Calculated properties

Within SCAN+rVV10, the neutral hydrogen interstitial in VZrSi2O7 in C2, #5 (33-atom cell) is found to have a net spin magnetisation per cell of 8 μ_B and a maximum site-projected spin moment of 2.437 μ_B.

CdPo (110) in F-43m, #216 (7.1 Å film) was studied in PET-MAD-S 1.6 (machine-learned potential), where its surface energy γ equals 0.30 J m-2.

Within r²SCAN+SOC, Zn substituting for Sn (site 2 of 3) in La4GaSn3 in Pmm2 (1 in 12) (remark: doubtful: it includes the strain energy of another functional's geometry) is found to have a substitution energy E_sub of 1.65 eV.

Within HSE06, Bi2SnAu (100) in Pmmn, #59 (7.8 Å film) (remark: doubtful) is found to have a density of states within about 0.2 eV of the Fermi energy of 0.436 states/eV per atom.

Within PBEsol, a neutral gold antisite on the platinum site in Au8Pt4Ca in C2/m, #12 (26-atom cell) is found to have a density of states within about 0.4 eV of the Fermi energy of 0.440 states/eV per atom.

The (110) surface of MnCo2Ga3 in P4/mmm (7.8 Å film) was studied in r2SCAN (remark: doubtful), where its density of states within about 0.2 eV of the Fermi energy equals 0.503 states/eV per atom, its DOS spin polarization near E_F equals -11.78 % and its maximum site-projected spin moment equals 3.990 μ_B.

A lead-on-germanium substitution in Pd2LaGeSb in Cmme, #67 (1 in 6) was studied in r2SCAN, where its density of states within about 0.4 eV of the Fermi energy equals 0.422 states/eV per atom.

NiPtFeMo (100) in I-4m2, #119 (7.2 Å film) was studied in r2SCAN (remark: doubtful), where its surface energy γ equals 2.55 J m-2.

Within HSE06, ordered Cd0.5Zn0.5S (010) in Pna21, #33 (11.9 Å film) is found to have an average distance from each atom to its closest neighbor of 2.358 Å, a film thickness t from the outermost nuclear positions of 10.43 Å and a minimum atomic pair distance r_min of 2.253 Å.

Within HSE06, the neutral zinc self-interstitial in ordered ZnS0.125Se0.875 in R3m, #160 (48-atom cell, from the pure elements) (remark: doubtful: it includes the strain energy of another functional's geometry) is found to have a formation energy of 3.34 eV.

The (0001) surface of ScHf2Zr4 in R-3m (17.9 Å film) was studied in r2SCAN, where its average distance from each atom to its closest neighbor equals 3.103 Å, its film thickness t from the outermost nuclear positions equals 15.27 Å and its minimum atomic pair distance r_min equals 3.033 Å.

Within HISS, Al2FeMn (100) in I-4m2, #119 (7.2 Å film) is found to have a work function Φ of 4.21 eV.

HfZrTi6N8 in Fmmm was studied in PET-OMat-S (machine-learned potential), where its isotropic shear modulus μ (Hill approximation) equals 146.2 GPa, its isotropic Young's modulus in the Voigt–Reuss–Hill (VRH) scheme equals 367.9 GPa, its highest Γ-point phonon frequency of the simulation cell equals 667.0 cm⁻¹, its mixing enthalpy with respect to Pmmm HfTi3N4 and Pmmm ZrTi3N4 equals -0.123 meV/atom, its Hill-averaged Poisson ratio equals 0.259 and its isotropic aggregate V_P equals 8.152 km/s.

ordered Cd0.4Zn0.6S0.2Te0.8 (11-20) in R3m, #160 (4.3 Å film) was studied in r²SCAN+rVV10, where its ionization energy equals 5.79 eV.

A zirconium-on-bismuth substitution (site 1 of 3) in Bi3Sc2SbTe9 in Cm, #8 (11.1% Zr) was studied in r²SCAN+D3(BJ), where its net spin magnetisation per cell equals 1 μ_B and its maximum site-projected spin moment equals 0.579 μ_B.

A neutral Al-on-Ga antisite (site 4 of 4) in Ga4Al3N7 in Cm (28-atom cell, from the pure elements) was studied in r²SCAN+D3(BJ), where its formation energy equals -1.91 eV.

Within r²SCAN+D3(BJ)-ATM, Zn2NI (001) in Pnma, #62 (11.8 Å film) is found to have a surface energy γ of 0.89 J m-2.

A silicon-on-niobium substitution in L12 Ru3Nb in Pm-3m, #221 (25% Si) was studied in LDA, where its density of states within about 0.4 eV of the Fermi energy equals 1.044 states/eV per atom.

A neutral indium monovacancy in InAuSb in P3m1, #156 (27-atom cell) was studied in LDA, where its density of states within about 0.4 eV of the Fermi energy equals 0.508 states/eV per atom.

Nb2Mo4IrRh in Pm was studied in PBEsol, where its density of states within about 0.4 eV of the Fermi energy equals 1.063 states/eV per atom and its mixing enthalpy with respect to Ama2 NbMo2Ir and Ama2 NbMo2Rh equals -1.475 meV/atom.

Within r2SCAN, the neutral hydrogen self-interstitial in Ca5Ge3H in I4/mcm, #140 (36-atom cell, from the pure elements) is found to have a formation energy of -0.25 eV.

Au4Ni (110) in I4/m, #87 (13.4 Å film) was studied in WC (remark: doubtful: it includes the strain energy of another functional's geometry), where its surface energy γ equals 1.37 J m-2.

Within LDA, a neutral O interstitial in Ag2RhCl6 in R-3 (36-atom cell) is found to have a density of states within about 0.4 eV of the Fermi energy of 0.708 states/eV per atom.

Within r2SCAN, a (100) thin film of Nb2HfSi2 (about 10 Å thick (on the ordered crystal's own axes), with Zr for the outermost Nb) is found to have a work function Φ of 3.65 eV.